Computed values

[r2SCAN+rVV10] WMo2Te4Se2 (P-6m2): number of 5d electrons per tungsten atom in filled states = 4.9, occupied W 5d band centre relative to the VBM = -3.22 eV, number of 4d electrons per molybdenum atom in filled states = 5.5, occupied Mo 4d band centre relative to the VBM = -2.23 eV, number of 5s electrons per tellurium atom in filled states = 1.8, occupied Te 5s band centre relative to the VBM = -11.26 eV
[r2SCAN+U] Co2MnV3(PO4)6 (P1, triclinic): electron effective mass = 16.00 mₑ
[DFT-r2SCAN] YRu2Ga3 (Cmcm, orthorhombic): maximum ρλ over the transport axes = 22.9 ×10⁻¹⁶ Ω m²
[DFT-r2SCAN] Pd5Au5Zn2 (C2/m, monoclinic): atomic volume = 15.7 Å³ per atom
[DFT-r2SCAN] TaMnRhGa (F-43m, cubic): B_0 = 238 GPa
[r2SCAN+rVV10] Rb3KAg2Sb2 (Pm, monoclinic): elastic constant C11 = 28.8 GPa, elastic constant C12 = 10.9 GPa, elastic constant C13 = 19.0 GPa, elastic constant C22 = 29.9 GPa, elastic constant C23 = 15.4 GPa, elastic constant C33 = 26.9 GPa
[DFT-r2SCAN] LaFe2Al2B (P4/mmm, tetragonal): average iron spin moment with its induced spin polarisation included = 1.79 μ_B
[DFT-r2SCAN] HfCuAu4 (C2/m, monoclinic): formation energy per atom = -0.30 eV atom⁻¹
[r2SCAN+U] Fe2O(BO3) (Pmc21, orthorhombic): ρ = 4.49 g cm⁻³
[r2SCAN+rVV10] Ba4Te3Se (Cmmm): computed lowest direct energy gap with spin–orbit effects = 1.68 eV
[DFT-r2SCAN] FrRb2HgF6 (P21/c, monoclinic): computed lowest direct bandgap = 0.41 eV, computed band-gap energy (incl. SOC) = 0.42 eV
[DFT-r2SCAN] TiMoGe (Pmmn, orthorhombic): mean Ti Bader volume = 11.2 Å^3, mean Mo Bader volume = 15.9 Å^3, mean Ge Bader volume = 20.4 Å^3